Calculated properties

When the protolytic elimination of HCl from Sn(OH)2Cl2 + H2O to form Sn(OH)3Cl in the gas phase is calculated with CCSD(T)//ωB97X-D3(BJ) (remark: the same calculation in ωB97M-V missed its lab check on activation energies; the saddle lies below the separated products; its basis overbinds saddles with such heavy atoms, so the barrier is probably too low), the Δ‡H at 298 K (singlet PES, referenced to separated reactants) is 38.6 kJ mol⁻¹.
We ran PBE0-D3(BJ)//ωB97X-D3(BJ) on the protolytic elimination of CH4 from BH2CH3 + H2 to form BH3 in the gas phase (remark: the same calculation in ωB97M-V missed its lab check on activation energies) and found that its Δ‡H at 298 K (singlet PES, referenced to separated reactants) is 51.4 kJ mol⁻¹.